At the rev-vdW-DF2 level, Bi3InSe6 (space group R3m) shows an energy of formation of -0.41 eV per atom.
At the DFT-r2SCAN level, pyrochlore Sc2Ge2O7 shows an energy of formation of -2.77 eV per atom.
According to DFT-r2SCAN, X2-Sc2SiO5 (space group C2/c) has an energy of formation of -3.56 eV per atom.
According to r2SCAN+rVV10, BaYAgTe3 (space group Cmcm) has an energy of formation of -1.49 eV per atom.
At the DFT-r2SCAN level, Al4Ga2O9 (space group C2/m, #12) shows an energy of formation of -2.89 eV per atom.
According to DFT-r2SCAN, Ir2Fe3 (space group I4/mmm, #139) has an energy of formation of -0.15 eV per atom.
At the DFT-r2SCAN level, InLi4F7 (space group P-1, #2) shows an energy of formation of -2.96 eV per atom.
According to DFT-r2SCAN, TbPt3Zn2 (space group P63/mmc) has an energy of formation of -0.91 eV per atom.
At the DFT-r2SCAN level, Sc2GeS (space group R-3m) shows an energy of formation of -1.52 eV per atom.
At the r2SCAN+rVV10 level, CaSbS2Br (space group C2/m, #12) shows an energy of formation of -1.34 eV per atom.
According to DFT-r2SCAN, pyrochlore Mn2Lu2O7 has an energy of formation of -2.93 eV per atom.
According to r2SCAN+rVV10, Cu3Er2RbSe5 (space group Cmcm, #63) has an energy of formation of -1.32 eV per atom.
According to DFT-r2SCAN, BeFeB (space group Cmcm, #63) has an energy of formation of -0.21 eV per atom.
At the DFT-r2SCAN level, ordered Sn0.5Ge0.5S2 (space group I-4, #82) shows an energy of formation of -0.41 eV per atom.
At the r2SCAN+rVV10 level, Sc3Si5 (space group P-62m) shows an energy of formation of -0.65 eV per atom. In the lab, Sc3Si5 (AlB2 type, P6/mmm) shows a formation enthalpy of -569 kJ/mol (298 K).
At the r2SCAN+rVV10 level, Ag3Pr2CsTe5 (space group Cmcm, #63) shows an energy of formation of -1.07 eV per atom.
At the DFT-HSE06 level, MoSr3N4 (space group Pbca, #61) shows an energy of formation of -0.93 eV per atom.
At the DFT-HSE06 level, Sr8Y4CuW3O24 (space group P-1) shows an energy of formation of -2.86 eV per atom.
According to DFT-r2SCAN, CaNaAsO4 (space group Cmcm, #63) has an energy of formation of -2.28 eV per atom.
At the DFT-r2SCAN level, SnAl4O7 (space group Pmn21, #31) shows an energy of formation of -2.88 eV per atom.
At the r2SCAN+U level, ZrV2O7 (space group Pa-3) shows an energy of formation of -2.79 eV per atom.
At the DFT-r2SCAN level, MoZrO4 (space group Cmmm, #65) shows an energy of formation of -2.79 eV per atom.
At the DFT-HSE06 level, Ni4Li3SbO8 (space group C2/m, #12) shows an energy of formation of -1.67 eV per atom.
According to DFT-r2SCAN, cubic Laves phase W2Zr has an energy of formation of -0.14 eV per atom.